[SCAN] ordered Sc0.75In0.25N in Pmmm, #47, neutral point defect Vac_{N} (site 3 of 3), supercell size: 32 atoms, reference: pure elements (remark: doubtful: it includes the strain energy of another functional's geometry): ΔEf = 2.96 eV
[rSCAN] delta′-dititanium nitride in I41/amd, #141: density of states within about 0.4 eV of the Fermi energy = 0.443 states/eV per atom
[DFT (PBEsol)] ordered Zn0.25Cd0.75Te0.5Se0.5 in Cmm2, #35: formation energy = -0.37 eV per atom
[DFT (PBE)] LiGaSSe (100) surface in Pmn21, #31, 7.8 Å slab (remark: doubtful: it includes the strain energy of another functional's geometry): specific surface energy = 0.28 J m⁻²
[MACE-MPA-0 (machine-learned potential)] PdCu7 in Pmmm, #47, neutral point defect Vac_{Cu} (site 1 of 4), supercell of 32 atoms, under palladium-rich conditions: ΔEf = 1.13 eV
[DFT (PBEsol)] ordered Sn0.25Si0.25Ge0.5 (11-20) surface in P3m1, #156, 8.2 Å slab, dangling bonds saturated with H: E_surf with the bulk solid and H2 molecules as reference states = 0.288 J m⁻²
[DFT (PBE)] In3P2Sb (100) surface in Imm2, #44, 8.7 Å slab: CBM depth below vacuum = 3.94 eV
[DFT (PBE)] ordered Ga0.5Al0.5Sb (11-20) surface in P3m1, #156, 6.5 Å slab (remark: doubtful: it includes the strain energy of another functional's geometry): specific surface energy = 0.45 J m⁻²
[DFT (PBE)] NbW in Cmme, (010) surface, 4.5 Å film: density of states within about 0.2 eV of the Fermi energy = 1.226 states/eV per atom
[rSCAN] C2As2Te in P-3m1, #164, neutral point defect Vac_{As}, supercell size: 35 atoms, reference: pure elements (remark: doubtful: it includes the strain energy of another functional's geometry): ΔEf = 2.39 eV
[DFT (PBEsol)] rutile germanium(IV) oxide (101) surface in P42/mnm, #136, 9.6 Å slab: ionization potential = 7.49 eV
[RPBE] pyrite-type platinum dibismuthide (001) surface, 10.1 Å slab: electron work function = 3.79 eV
[DFT (r2SCAN)] Ta2As3P in Cm, (010) surface, 6.7 Å film: electron work function = 4.64 eV
[MS2] CaPd3O4 in Pm-3n, N substituting for O, 1 in 16 (remark: doubtful): density of states within about 0.4 eV of the Fermi energy = 0.211 states/eV per atom
[rev-vdW-DF2] ScGe2SbTe5 in P3m1, #156, point defect Hg_{Sb}, 1/4 substitution (remark: doubtful): substitution energy = 0.38 eV
[DFT (PBEsol)] LaPd2Zn in P63/mmc, #194, neutral point defect Vac_{Zn}, periodic cell with 32 atoms: density of states within about 0.4 eV of the Fermi energy = 0.470 states/eV per atom
[HSE06@PBE] ordered CdS0.5Se0.5 (11-20) surface in P3m1, #156, 4.3 Å slab: ionization potential = 6.67 eV
[rigid-ion Morse (force field)] TiSn3O8 in R-3, #148: atomic volume = 10.8 Å³ per atom
[RPBE] ordered NiGe0.5Si0.5 (010) surface in P21/m, #11, 6.8 Å slab: density of states within about 0.2 eV of the Fermi energy = 0.439 states/eV per atom
[DFT (PBEsol)] Cd2P3I in C2/c, #15: static dielectric constant ε0 = 18.7
[PET-MAD-S 1.6 (machine-learned potential)] Lu4S5O (100) surface in C2, #5, 14.7 Å slab: specific surface energy = 0.74 J m⁻²
[PET-OMAD-S (machine-learned potential)] ordered Rb0.5K0.5H in R-3m, #166: B0 = 12 GPa
[DFT (PBE)] Zn2SeS in P3m1, (11-20) surface, 5.8 Å film (remark: doubtful: it includes the strain energy of another functional's geometry): specific surface energy = 0.41 J m⁻²
[DFT (PBEsol)] ordered In0.5Ga0.5N in P3m1, #156, neutral point defect Vac_{N} (site 3 of 6), periodic cell with 36 atoms: mean radial shift ⟨Δr⟩ of the defect's first neighbours (negative if inward) = 0.014 angstrom, displacement d_max of the most displaced host atom = 0.147 angstrom
[PBE+D4] ordered Ba0.5Sr0.5 in Pm-3m, #221: density of states within about 0.4 eV of the Fermi energy = 1.428 states/eV per atom, shear modulus (VRH average) = 4.09 GPa, aggregate Young's modulus Y (VRH) = 10.72 GPa, enthalpy of mixing ΔH_mix with respect to pure Im-3m strontium and Im-3m barium = -3.559 meV atom⁻¹, VRH Poisson's ratio = 0.310
[rev-vdW-DF2] SnGeSSe in Pmn21: formation energy = -0.42 eV per atom
[DFT (PBE)] LaPt2Si2 in P4/nmm, #129: formation energy = -1.09 eV per atom
[DFT (PBEsol)] Ti5NbN6 (100) surface in C2/m, #12, 19.1 Å slab: specific surface energy = 1.53 J m⁻²
[DFT (PBE)] TaWS4 in P-6m2, Cl substituting for S (next to 3 Ta), 25% Cl (remark: doubtful: the average over energy may be far from the value at the Fermi level itself, and can even change the other way): density of states within about 0.4 eV of the Fermi energy = 0.025 states/eV per atom
[rSCAN] ordered Sn0.25Ge0.75S0.375Se0.625 in Pm, #6, nanosheet, layer number N = 1: calculated bandgap energy = 1.26 eV
[DFT (PBE)] bcc indium metal (001) surface, 11.4 Å slab (remark: doubtful): density of states within about 0.2 eV of the Fermi energy = 0.539 states/eV per atom
[PET-MAD-S 1.6 (machine-learned potential)] TaWMoSi6 (100) surface in Fmm2, #42, 9.1 Å slab: specific surface energy = 2.20 J m⁻²